Simulation summary

Within DFT (PBE), Fe3NiSb12 (R-3) is found to have an a of 12.94 angstrom and a cell length c of 7.954 angstrom.